Simulation summary

Mg2Ag2In (C2/c), (20-1) surface, ending in Mg over Ag2In; r²SCAN; average surface stress (f_xx + f_yy)/2 (positive in tension) 2.3 N/m
La5Sb3 (P63/mcm, hexagonal), (10-11) surface, top layer half a layer of La, then Sb, La, LaSb, La, Sb, 2 La and Sb; r2SCAN+rVV10; average surface stress (f_xx + f_yy)/2 (positive in tension) 0.8 N/m
Sc2Te (Pnma, orthorhombic), (001) surface, top layer half a layer of Sc, then Te, Sc, Te, Sc, Sc, Sc, ScTe, ScTe, Sc, Sc, Sc, Te, Sc, Te, 2 Sc and Te; r²SCAN; average surface stress (f_xx + f_yy)/2 (positive in tension) 0.5 N/m
HfNiIrAl (F-43m), (110) surface, ending in HfNiIrAl over HfNiIrAl; r²SCAN; average surface stress (f_xx + f_yy)/2 (positive in tension) 4.0 N/m
C15H16AgN3O3S (P-1, triclinic), (100) surface, top layer H (out of CH3S), then half a layer of H, C, half a layer of H, CH2S (out of CH3S) and C; r2SCAN+rVV10; average surface stress (f_xx + f_yy)/2 (positive in tension) 0.0 N/m
RuBa3O7 (P4/mbm, tetragonal), (101) surface, top layer BaO, then O; r²SCAN; average surface stress (f_xx + f_yy)/2 (positive in tension) 0.6 N/m
V2O5 (Pnma), (011) surface, ending in O over V; r2SCAN+rVV10; average surface stress (f_xx + f_yy)/2 (positive in tension) -0.6 N/m
MgB4 (Pnma), (001) surface, ending in 2 B over MgB2; r²SCAN; average surface stress (f_xx + f_yy)/2 (positive in tension) 0.8 N/m